{"formula": "amorphous Al₂O₃ with 7.2 OH per 100 Å² of surface", "case": "reaction Mo(CO)6 → Mo(CO)5* + CO at a full inhibitor layer of acetic acid (bound by AcOH + OH* → C2H3O2* + H2O; 5.4 per nm²), 1.11 nm² surface unit cell, gas-phase pressure of 10 Pa", "xc": "transition-state theory on rev-vdW-DF2//r2SCAN+rVV10", "remark": "not checked against measurements; a surface atom is drawn up, over an unknown barrier; an unconfirmed saddle; one patch of a glass that a learned potential made; the reference layer relaxed to a lower form; the slab has a lower form; with estimated vibrations", "log10 of the rate constant of the reaction from the adsorbed state in s⁻¹ (250 °C)": -12.4}
{"formula": "β-phase Si₃N₄(0001) covered by 6.0 OH and 6.0 NH per nm²", "case": "reaction O-[C4H12NSi]* + HfCl4 → O-HfCl3* + [C4H12NSi]Cl at a full inhibitor layer of bis(dimethylamino)dimethylsilane (bound by SiMe2(NMe2)2 + H* → SiC4H12N* + C2H7N; 2.0 per nm²), 1.50 nm² surface unit cell, gas-phase pressure of 10 Pa", "xc": "transition-state theory on optB88-vdW//r2SCAN+rVV10", "remark": "not checked against measurements; the slab has a lower form; with estimated vibrations", "log10 of the rate constant of the reaction from the adsorbed state in s⁻¹ (250 °C)": -10.2}
{"formula": "methylated amorphous SiO₂ with 2.8 × 10¹⁴ Si-CH₃/cm² and 1.4 × 10¹⁴ OH/cm² (SiOCH model)", "case": "reaction O-H* + Ru(dmbd)(CO)3 → O-Ru(CO)3(dmbd·H)* (Ru(dmbd)(CO)3 = tricarbonyl(2,3-dimethylbutadiene)ruthenium) at a full inhibitor layer of (dimethylamino)trimethylsilane (bound by SiMe3(NMe2) + H* → SiC3H9* + C2H7N; 0.7 per nm²), 1.45 nm² surface unit cell, gas-phase pressure of 10 Pa", "xc": "transition-state theory on ωB97M-V//r2SCAN+rVV10", "remark": "not checked against measurements; an unconfirmed saddle; one patch of a glass that a learned potential made; the slab may have a lower form; with estimated vibrations", "log10 of the rate constant of the reaction from the adsorbed state in s⁻¹ (250 °C)": -6.5}
{"formula": "silicon (100) surface, 2×1 dimer reconstruction, with one hydrogen atom on each dimer atom", "case": "reaction Si(nPr)(OMe)3 → Si(nPr)(OMe)2* + OMe* (opening one of the surface's Si-Si bonds; Si(nPr)(OMe)3 = trimethoxy(propyl)silane), 1.18 nm² surface unit cell, gas-phase pressure of 10 Pa", "xc": "transition-state theory on ωB97M-V//r2SCAN+rVV10", "remark": "r2SCAN+rVV10 missed its lab check on sticking probabilities; with estimated vibrations", "log10 of the rate constant of the reaction from the adsorbed state in s⁻¹ (250 °C)": -6.6}
{"formula": "Cu₂O(100) slab with 5.6 bridge-bonded OH per nm² (native Cu oxide model)", "case": "reaction HfCp2Cl2 → Hf(C5H5)2Cl* + Cl* (HfCp2Cl2 = dichlorobis(cyclopentadienyl)hafnium), 1.43 nm² surface unit cell, gas-phase pressure of 10 Pa", "xc": "transition-state theory on HSE06-D3(BJ)//r2SCAN+rVV10", "remark": "r2SCAN+rVV10 missed its lab check on sticking probabilities; with estimated vibrations", "log10 of the rate constant of the reaction from the adsorbed state in s⁻¹ (250 °C)": 9.8}
{"formula": "Ru(0001) (clean surface)", "case": "reaction Ru(dmbd)(CO)3 → C9H9O3Ru* + H* (by C-H scission; Ru(dmbd)(CO)3 = tricarbonyl(2,3-dimethylbutadiene)ruthenium) at a full inhibitor layer of acetic acid (bound by AcOH → C2H3O2* + ½ H2; 7.6 per nm²), 1.57 nm² surface unit cell, gas-phase pressure of 10 Pa", "xc": "transition-state theory on rev-vdW-DF2//r2SCAN+rVV10", "remark": "not checked against measurements; from a constrained structure, not a true saddle; the inhibitors move aside, over an unknown barrier; with estimated vibrations", "log10 of the rate constant of the reaction from the adsorbed state in s⁻¹ (250 °C)": -39.5}
{"formula": "amorphous HfO2 with 6.7 OH per nm²", "case": "reaction O-H* + Hf(MeCp)2Me(OMe) → O-Hf(MeCp)2Me* + MeOH (Hf(MeCp)2Me(OMe) = methoxo(methyl)bis(methylcyclopentadienyl)hafnium) at a full inhibitor layer of butanethiol (bound by BuSH + OH* → C4H9S* + H2O; 3.3 per nm²), 1.19 nm² cell, gas at 10 Pa", "xc": "transition-state theory on ωB97M-V//r2SCAN+rVV10", "remark": "not checked against measurements; a surface atom is drawn up, over an unknown barrier; an unconfirmed saddle; one patch of a glass that a learned potential made; with estimated vibrations", "log10 of the rate constant of the reaction from the adsorbed state in s⁻¹ (250 °C)": -5.3}
{"formula": "bare W(110)", "case": "reaction HfCl4 → HfCl3* + Cl* at a full inhibitor layer of (dimethylamino)dimethyl(octyl)silane (bound by SiMe2(nOct)(NMe2) → SiC11H26N* + CH3*; 1.3 per nm²), less one molecule per cell,, 1.48 nm² cell, gas at 10 Pa", "xc": "transition-state theory on rev-vdW-DF2//r2SCAN+rVV10", "remark": "not checked against measurements; with estimated vibrations", "log10 of the rate constant of the reaction from the adsorbed state in s⁻¹ (250 °C)": 12.9}
{"formula": "pristine (100) surface of TiN", "case": "reaction aniline → C6H6N* + H* (by C-H scission, with the H going to the surface's N), 1.16 nm² surface unit cell, gas-phase pressure of 10 Pa", "xc": "transition-state theory on rev-vdW-DF2//r2SCAN+rVV10", "remark": "this method missed its lab check on sticking probabilities; with estimated vibrations", "log10 of the rate constant of the reaction from the adsorbed state in s⁻¹ (250 °C)": 0.0}
{"formula": "model native oxide of Mo: a-MoO₃, 4.1 OH nm⁻²", "case": "reaction Hf(NMe2)4 → Hf(NMe2)3* + NMe2* (Hf(NMe2)4 = tetrakis(dimethylamido)hafnium) at a full inhibitor layer of acetic acid (bound by AcOH + OH* → C2H3O2* + H2O; 4.1 per nm²), less one molecule per cell,, 1.46 nm² surface unit cell, gas-phase pressure of 10 Pa", "xc": "transition-state theory on HSE06-D3(BJ)//r2SCAN+rVV10", "remark": "not checked against measurements; from a constrained structure, not a true saddle; its electronic state is in doubt; one patch of a glass that a learned potential made; the reference layer relaxed to a lower form; with estimated vibrations", "log10 of the rate constant of the reaction from the adsorbed state in s⁻¹ (250 °C)": 6.2}
{"formula": "Cu(111) (clean surface)", "case": "reaction HfCp(NMe2)3 → Hf(C5H5)(NMe2)2* + NMe2* (HfCp(NMe2)3 = (cyclopentadienyl)tris(dimethylamido)hafnium) at a full inhibitor layer of hexafluoroacetylacetone (enol) (bound by Hhfac → C5HO2F6* + ½ H2; 2.7 per nm²), 1.48 nm² surface unit cell, gas-phase pressure of 10 Pa", "xc": "transition-state theory on rev-vdW-DF2//r2SCAN+rVV10", "remark": "not checked against measurements; from a constrained structure, not a true saddle; the inhibitors move aside, over an unknown barrier; with estimated vibrations", "log10 of the rate constant of the reaction from the adsorbed state in s⁻¹ (250 °C)": -18.0}
{"formula": "amorphous InGaZnO₄ with 6.9 OH per 100 Å² of surface", "case": "reaction HfCl4 → HfCl4* (between the inhibitors) at a full inhibitor layer of (dimethylamino)trimethylsilane (bound by SiMe3(NMe2) + H* → SiC3H9* + C2H7N; 3.4 per nm²), less one molecule per cell,, 1.16 nm² surface unit cell, gas-phase pressure of 10 Pa", "xc": "transition-state theory on HSE06-D3(BJ)//r2SCAN+rVV10", "remark": "not checked against measurements; from a constrained structure, not a true saddle; one patch of a glass that a learned potential made; the slab has a lower form; the top may be a constrained point on the way into the layer; with estimated vibrations", "log10 of the rate constant of the reaction from the adsorbed state in s⁻¹ (250 °C)": 9.4}